Computed values

wurtzite AlN, substitutional cobalt on the aluminum site, charge 0, spin 2, about Cs symmetry, nucleus: Al with 4 N at 1.89 to 1.90 Å, 3.11 Å from the atom with the most spin, mean of 2 alike | HSE (remark: the sign means little, as η is near 1) | ²⁷Al quadrupolar coupling constant: 1.34 MHz | nuclear quadrupole coupling asymmetry η: 0.96